DFT results

According to PBEsol, a (100) slab of CsPb2Cl5 (No. 71) (8.7 Å film) has a computed smallest direct gap of 3.462 eV.
According to HSE06, a (110) slab of Mg3PdZn (No. 12) (8.7 Å film) has a work function of 3.45 eV.
At the PBEsol level, a (100) slab of YPt3As (No. 107) (4.0 Å film) shows a surface energy of 1.38 J/m2.
Experiment gives Fe3Ga (Fm-3m) an ordered moment of 1.5 μB (for Fe, 298 K, site A). According to BEEF-vdW, L12 Fe3Ga (Pm-3m) has a density of states within about 0.4 eV of the Fermi level of 0.603 states/eV per atom, a spin polarisation near the Fermi level of -44.11 % and a largest spin moment on one atom of 2.399 μB.
At the HSE06 level, neutral Vac_Ge (site 2 of 2) in HfTiGe2O8 (No. 3) (24-atom cell) shows a computed widest gap near the Fermi level of 1.661 eV, a computed gap between filled and empty levels of 1.279 eV, a net spin moment of the cell of 4 μB and a largest spin moment on one atom of 0.808 μB.
At the HSE06 level, Ga2SSeTe (No. 9) shows a computed band gap of 2.55 eV.
At the r2SCAN level, neutral Pd_Ge (next to 4 Ni, 4 Pd and 1 Rh) in RhPdNi2Ge2 (No. 99) (24-atom cell) shows a mean outward shift of the defect site's first shell of neighbours of 0.083 Å and a largest shift of a host atom of 0.282 Å.
At the LDA level, the (11-20) surface of Y4SnC2Bi (P-6m2) (9.0 Å film) shows a computed band gap of 0.00 eV.
According to r2SCAN, neutral Rh_i in YRhAu2 (No. 139) (36-atom cell, from the pure elements) has a formation energy of 3.43 eV.
At the r2SCAN level, a (010) slab of Sr3Zn3Ga (No. 2) (11.1 Å film) shows a density of states within about 0.2 eV of the Fermi level of 0.668 states/eV per atom.
At the r²SCAN+rVV10 level, YMnFeGe2 (No. 119) shows a net magnetic moment of 1.19 μB/atom.
At the r2SCAN level, neutral Ti_i in Mg6TiO8 (No. 225) (30-atom cell, from the pure elements) (remark: doubtful) shows a formation energy of 0.36 eV.
According to PBEsol, Li_V in zircon-type LuVO4 (No. 141) (1 in 6) has a lattice constant a of 7.016 Å, a lattice constant c of 6.188 Å, a mean distance from the doped site to its 4 nearest neighbours of 1.837 Å and a change in volume per atom of 0.464 %.
According to r²SCAN+rVV10, Ni substituting for Zr in Zr3O (P6322) (1 in 18) has a density of states within about 0.4 eV of the Fermi level of 0.648 states/eV per atom.
According to HSE06, Cs2SCl4Br2 (No. 139) has a computed widest gap near the Fermi level of 2.728 eV and a computed gap between filled and empty levels of 2.728 eV.
At the r2SCAN level, a (110) slab of Zn3Al (No. 123) (7.8 Å film) (remark: doubtful) shows a work function of 4.54 eV.